1. AgFeRh4Al2 (P4/mmm): LDA (remark: doubtful: it includes the strain energy of another functional's geometry) E_f -0.46 eV atom⁻¹
2. ordered In1.75Ga0.25AsBi (No. 6), -0.5% uniaxial strain along [010]: r2SCAN unit-cell parameter a 7.822 Å, b lattice parameter 4.482 Å, lattice parameter c 15.03 Å, ρ 6.429 g/cm3, mean nearest-neighbor separation 2.699 Å, d_min(Bi–first shell) 2.729 Å
3. As2 Ge1 Pb1 (No. 43): PET-OMat-S (machine-learned potential) (remark: doubtful: it relaxed to a cell whose proportions differ from the given one's by over 8%; without LO-TO splitting) highest-frequency Γ mode without LO–TO splitting 235 cm^-1
4. Fe4IrAl5 intermetallic (No. 123), -0.8% biaxial strain in the (001) plane: PBEsol calculated Eg 0.00 eV
5. ordered Mg0.5Hg0.5S0.75Se0.25 (No. 35): r2SCAN E_f -0.93 eV atom⁻¹
6. As1 H1 Rb2 Sn1 (No. 11): PET-MAD-S 1.6 (machine-learned potential) E_f -0.43 eV atom⁻¹
7. potassium titanium oxide (K2Ti2O5) (No. 12): r2SCAN E_f -2.95 eV atom⁻¹
8. ordered Sn0.5Ge0.5Se0.5Te0.5 (No. 160), +2% biaxial strain in the (10-10) plane, other dimensions held: HSE06 calculated Eg 0.64 eV
9. SrYMg4Co2 intermetallic (No. 38): PBEsol+DMFT maximum PM-phase persistent d-shell moment 0.466 Bohr magnetons, maximum short-time (τ = 0) d-shell moment 1.357 Bohr magnetons, quasiparticle mass enhancement factor m*/mb 1.473
10. Ge3Si4C3 (Cm), +1.5% biaxial strain in the (100) plane: LAK density of states N(E) averaged over approximately EF ± 0.2 eV 0.069 states/eV per atom
11. RbKMnF6 (F-43m), spins parallel: HSE06 total magnetic moment per atom 0.33 μB/atom
12. Sc6FeZn5 intermetallic (No. 71): PET-OMat-S (machine-learned potential) volume 18.1 A^3/atom